formula	space group	functional	result
RuTeSe	P21/c	r2SCAN shifted to the HSE06 gap	n(589 nm) at 46° from the a axis 4.57; refractive index n_b at 589 nm 5.12; principal index of refraction at λ = 589 nm with vibration direction 31° from c 5.46
Ca4Zn3FeSi8O24	No. 1	r2SCAN+U	modulus of rigidity (G) 56.0 GPa; elastic modulus 145 GPa; Poisson coefficient 0.29; density ρ 3.80 g/cm³; bulk modulus (K) 112 GPa; Ranganathan–Ostoja-Starzewski anisotropy index 0.69
Hf-Ta-Ga compound Hf3TaGa2	No. 42	DFT-r2SCAN	450 nm reflectance 48 %; 550 nm reflectance 46 %; 633 nm reflectance 48 %; 650 nm reflectance 49 %
K2NaRhF6 (potassium sodium rhodium fluoride)	No. 225	r2SCAN shifted to the HSE06 gap	direct absorption edge (α = 10 μm⁻¹) 8.00 eV; α_dir(589 nm) 0.00 per μm; maximum theoretical PV efficiency for a 0.5-micrometer-thick absorber (direct absorption only) 0.0 %
Nb-Ir-Ga compound NbIrGa	No. 187	DFT-r2SCAN	(ρλ)_max (worst transport axis) 17.0 ×10⁻¹⁶ Ω m²
Zr-Ti compound ZrTi4	No. 87	DFT-r2SCAN	electronic DOS at the Fermi energy 1.18 per eV per atom
Cr3RhP4 (chromium rhodium phosphide)	No. 6	DFT-r2SCAN	modulus of rigidity (G) 87.8 GPa; elastic modulus 208 GPa; Poisson coefficient 0.19; density ρ 5.79 g/cm³; bulk modulus (K) 109 GPa; Ranganathan–Ostoja-Starzewski anisotropy index 0.41
La-Sc compound LaSc3	No. 187	DFT-r2SCAN	per-atom electron population of the occupied La(5d) states 2.7; centre of gravity of the occupied La 5d states with respect to the Fermi energy -1.12 eV; per-atom electron population of the occupied La(4f) states 0.1; centre of gravity of the occupied La 4f states with respect to the Fermi energy -0.62 eV; per-atom electron population of the occupied Sc(3d) states 1.8; centre of gravity of the occupied Sc 3d states with respect to the Fermi energy -0.82 eV